Computed values

Formula, Symmetry, Method, E_f [eV/atom]
Sc4SbTe4, C2/m, DFT-r2SCAN, -1.39